compound & space group & method & result \\
\hline
monoclinic C$_{10}$H$_{12}$ClNO$_{3}$ & No. 4 & r2SCAN+rVV10 & C11 25.3 GPa; C12 10.5 GPa; C13 14.7 GPa; C22 15.7 GPa; C23 11.0 GPa; C33 33.0 GPa \\
monoclinic Sc$_{2}$ZnGa$_{2}$ & No. 12 & r²SCAN & C46 3.5 GPa \\